Formula; Case; Method; Remark; Result
HfCp(NMe2)3 adsorbed on fluorinated anatase TiO2(101), with 5.2 terminal F and 5.2 bridging F per nm²; non-dissociative adsorption, θ = 0.86 nm⁻²; RPBE-D3//r2SCAN+rVV10; "not checked against measurements; the gap nearly closes, so it's sensitive to the cell and method"; adsorption energy E_ads (negative = exothermic) -1.50 eV
MoBr4 on Si-terminated tetragonal MoSi2(112) with 4.0 N(CH3)2 nm⁻² preadsorbed; cell cross-section 1.24 nm^2; rev-vdW-DF2; "this method missed its lab check on clean surfaces; an adsorbed state may be short-lived"; E_ads (negative if bound) -0.53 eV
Al(N(CH3)2)3 adsorbed on Al-terminated θ-CuAl2(001) precovered with 2.2 dmap per nm²; 1.83 nm² cell, dmap: 1-dimethylamino-2-propoxide; RPBE//rev-vdW-DF2; "the same calculation in rev-vdW-DF2 missed its lab check on clean surfaces; the layer rearranges into a higher form than its reference, and a lower one may exist"; "E_ads (negative if bound) 1.26 eV; adsorption energy difference from the bare surface (positive if weaker) 2.33 eV"
NH3 on Ru(0001) with 1.9 preadsorbed MeCp ligands per nm²; cell cross-section 1.59 nm^2; RPBE//rev-vdW-DF2; the same calculation in rev-vdW-DF2 missed its lab check on clean surfaces; E_ads (negative if bound) -0.28 eV
GaMe3 adsorbed on bare Si(111), with adatoms and rest atoms (2×2); non-dissociative adsorption, θ = 0.65 nm⁻²; ωB97M-V//r2SCAN+rVV10; "the same calculation in r2SCAN+rVV10 missed its lab check; at best metastable, as a reacted form is lower in r2SCAN+rVV10"; adsorption energy E_ads (negative = exothermic) -1.02 eV
AlMe2(OiPr) adsorbed on bare monoclinic HfO2(001); non-dissociative adsorption, θ = 0.95 nm⁻²; r2SCAN+rVV10; "not checked against measurements; counts from the monomer, though the vapour can be largely dimers; the surface is metastable, as it has a lower form; at best metastable, as a reacted form is lower in r2SCAN+rVV10; a bond of the surface opens"; adsorption energy E_ads (negative = exothermic) -4.21 eV
Co(iPr-dad)2 adsorbed on Si-terminated CoSi2(111) precovered with 0.7 iPr-dad per nm²; 1.49 nm² cell, iPr-dad: 1,4-diisopropyl-1,4-diazabutadiene; optB88-vdW//rev-vdW-DF2; the same calculation in rev-vdW-DF2 missed its lab check on clean surfaces; "E_ads (negative if bound) -1.64 eV; adsorption energy difference from the bare surface (positive if weaker) 0.06 eV"
ZrCp(NMe2)3 adsorbed on Si0.5Ge0.5(100), with OH on each dimer's Si and H on its Ge, on alternate sides of the row; non-dissociative adsorption, θ = 0.82 nm⁻²; ωB97M-V//r2SCAN+rVV10; "not checked against measurements; one random arrangement of the alloy; at best metastable, as a reacted form is lower in r2SCAN+rVV10"; adsorption energy E_ads (negative = exothermic) -1.26 eV
BH3/Rh(211) with 1.7 acac nm⁻² preadsorbed; 1.78 nm² cell, acac: acetylacetonate; optB88-vdW//rev-vdW-DF2; the same calculation in rev-vdW-DF2 missed its lab check on clean surfaces; E_ads (negative if bound) -2.50 eV
Ti(NMe2)4 adsorbed on bare In0.5Ga0.5As(110); coverage 0.51 per nm², intact; rev-vdW-DF2//r2SCAN+rVV10; "the same calculation in r2SCAN+rVV10 missed its lab check; the alloy is an ordered stand-in"; adsorption energy E_ads (negative = exothermic) -1.04 eV
IrCp(CO)2 adsorbed on Ir(111) precovered with 1.2 (Cp) per nm²; cell cross-section 1.61 nm^2; rev-vdW-DF2; "this method missed its lab check on clean surfaces; an adsorbate's ring lies on the surface, and has nearly left its metal"; "E_ads (negative if bound) -3.34 eV; adsorption energy difference from the bare surface (positive if weaker) 0.22 eV"
AlH(CH3)2 adsorbate on Al-terminated Al3Ti(110) bearing 15.0 F atoms nm⁻²; cell cross-section 1.4 nm^2; RPBE//rev-vdW-DF2; "the same calculation in rev-vdW-DF2 missed its lab check on clean surfaces; the surface itself rearranges; an adsorbed state may be short-lived; the layer has a lower arrangement that the search missed; may include a further rebuilding of the surface"; E_ads (negative if bound) -0.16 eV
HBr adsorbed on α-cristobalite SiO2(101) with 4.9 NH2 per nm²; non-dissociative adsorption, θ = 0.61 nm⁻²; r2SCAN+rVV10; "not checked against measurements; the surface is metastable, as it has a lower form; at best metastable, as a reacted form is lower in r2SCAN+rVV10"; adsorption energy E_ads (negative = exothermic) -0.43 eV
Al(CH3CH(CH2)CH3)3 adsorbed on the Al-terminated Ni2Al3(10-11) surface; -; r2SCAN+rVV10//rev-vdW-DF2; "the same calculation in rev-vdW-DF2 missed its lab check; some starts fell apart, so it may be short-lived"; "E_ads (negative if bound) -1.59 eV; formation energy (reference species: Al(s), CH4(g), H2(g)) 7.17 eV"
AlH(CH3)2 adsorbate on Al-terminated Al3Ta(110) bearing 5.7 I atoms nm⁻²; cell cross-section 1.4 nm^2; r2SCAN+rVV10//rev-vdW-DF2; "the same calculation in rev-vdW-DF2 missed its lab check on clean surfaces; an adsorbed state may be short-lived"; E_ads (negative if bound) -1.56 eV
N2H4 adsorbed on a free monolayer of WS2; coverage 0.72 per nm², intact; rev-vdW-DF2//r2SCAN+rVV10; not checked against measurements; adsorption energy E_ads (negative = exothermic) -0.25 eV
SiH3N(CH3)2 adsorbed on Ni-terminated δ-Ni2Si(100) (axes b < a < c) precovered with 5.7 CO per nm²; 1.05 nm² cell; RPBE//rev-vdW-DF2; "the same calculation in rev-vdW-DF2 missed its lab check on clean surfaces; the layer rearranges into a higher form than its reference, and a lower one may exist; an adsorbed state may be short-lived; it may split as it lands"; "E_ads (negative if bound) -0.42 eV; adsorption energy difference from the bare surface (positive if weaker) 0.73 eV"
Si2H6 adsorbed on Ru/Si-terminated CsCl-type RuSi(110) precovered with 6.2 CO per nm²; 0.97 nm² cell; RPBE//rev-vdW-DF2; "the same calculation in rev-vdW-DF2 missed its lab check on clean surfaces; an adsorbate has partly split; an adsorbed state may be short-lived; it may split as it lands"; "E_ads (negative if bound) 0.90 eV; adsorption energy difference from the bare surface (positive if weaker) 2.67 eV"
MoBr4(ads) on Al-precovered Mo(110) with an Al areal density of 14.3 × 10^14 cm⁻²; cell cross-section 1.12 nm^2; optB88-vdW//rev-vdW-DF2; "the same calculation in rev-vdW-DF2 missed its lab check on clean surfaces; it may split as it lands"; E_ads (negative if bound) -3.67 eV
SiMe3(NHSiMe3) adsorbed on bare GaN(10-10); non-dissociative adsorption, θ = 0.55 nm⁻²; r2SCAN+rVV10; "not checked against measurements; at best metastable, as a reacted form is lower in r2SCAN+rVV10"; adsorption energy E_ads (negative = exothermic) -1.65 eV
W(NtBu)2(NMe2)2 adsorbed on hydroxylated β-Ga2O3(010), with 5.8 terminal OH and 5.8 bridging OH per nm²; non-dissociative adsorption, θ = 0.49 nm⁻²; r2SCAN+rVV10; "not checked against measurements; at best metastable, as a reacted form is lower in r2SCAN+rVV10"; adsorption energy E_ads (negative = exothermic) -1.57 eV
SiH2Cl2 adsorbate on Si-terminated Mo3Si(110) bearing 17.0 O atoms nm⁻²; cell cross-section 1.35 nm^2; optB88-vdW//rev-vdW-DF2; "the same calculation in rev-vdW-DF2 missed its lab check on clean surfaces; the surface itself rearranges; the layer rearranges into a lower form than its reference; it may split as it lands; the search may have missed a lower arrangement of the layer; may include a further rebuilding of the surface"; E_ads (negative if bound) -0.53 eV
CO2 adsorbed on hydroxylated bixbyite In2O3(111), with 3.4 bridging OH per nm²; coverage 0.56 per nm², intact; HSE06-D3//r2SCAN+rVV10; "not checked against measurements; a bond of the surface opens"; adsorption energy E_ads (negative = exothermic) -1.02 eV
WO2Cl2* on Si-terminated tetragonal WSi2(112) with H* preadsorbed at 7.2 nm⁻²; cell cross-section 1.24 nm^2; optB88-vdW//rev-vdW-DF2; "the same calculation in rev-vdW-DF2 missed its lab check on clean surfaces; the layer rearranges into a higher form than its reference, and a lower one may exist"; E_ads (negative if bound) -2.63 eV
SiH2I2 adsorbed on the Si-terminated (10-12) face of NbSi2 after preadsorption of 7.8 CH3O species per nm²; cell cross-section 1.53 nm^2; optB88-vdW//rev-vdW-DF2; "the same calculation in rev-vdW-DF2 missed its lab check on clean surfaces; the surface itself rearranges; it may split as it lands"; E_ads (negative if bound) -0.53 eV
EtCOOH adsorbed on bare monoclinic ZrO2(-111); non-dissociative adsorption, θ = 0.75 nm⁻²; RPBE-D3//r2SCAN+rVV10; "at best metastable, as a reacted form is lower in r2SCAN+rVV10; a bond of the surface opens"; adsorption energy E_ads (negative = exothermic) -1.20 eV
SiH3NMe2 adsorbate on the bare Nb(110) surface; non-dissociative adsorption, θ = 0.81 nm⁻²; vdW-DF2; "the same calculation in r2SCAN+rVV10 missed its lab check; at best metastable, as a reacted form is lower in r2SCAN+rVV10"; adsorption energy E_ads (negative = exothermic) -1.50 eV
CoH(PF3)4 adsorbate on the CoSi(100) slab with mixed Co–Si termination and a pre-existing adlayer of 2.6 PF3 units per nm²; cell cross-section 1.56 nm^2; optB88-vdW//rev-vdW-DF2; the same calculation in rev-vdW-DF2 missed its lab check on clean surfaces; "E_ads (negative if bound) -1.12 eV; adsorption energy difference from the bare surface (positive if weaker) -0.17 eV"
fluorinated α-Al2O3(1-102) (8.2 nm⁻² terminal F, 8.2 nm⁻² bridging F) with adsorbed SiH2Cl2; non-dissociative adsorption, θ = 0.82 nm⁻²; RPBE-D3//r2SCAN+rVV10; "not checked against measurements; the surface is metastable, as it has a lower form"; adsorption energy E_ads (negative = exothermic) -0.26 eV
Si2Cl6 adsorbate on Si-terminated NiSi2(111) bearing 15.6 Ni atoms nm⁻²; cell cross-section 1.15 nm^2; rev-vdW-DF2; this method missed its lab check on clean surfaces; E_ads (negative if bound) -1.02 eV
EtSH adsorbed on amorphous Si3N4 with 4.3 F and 4.3 NH per nm²; non-dissociative adsorption, θ = 0.86 nm⁻²; HSE06-D3//r2SCAN+rVV10; "not checked against measurements; one small patch, and a learned potential made the glass; the surface is metastable, as it has a lower form"; adsorption energy E_ads (negative = exothermic) -0.66 eV
CH3(ads) on (Al,Sc)-terminated Al3Sc(111) with I preadsorbed at 5.2 nm⁻²; cell cross-section 1.16 nm^2; optB88-vdW//rev-vdW-DF2; the same calculation in rev-vdW-DF2 missed its lab check on clean surfaces; "E_ads (negative if bound) -1.88 eV; adsorption energy difference from the bare surface (positive if weaker) 0.27 eV"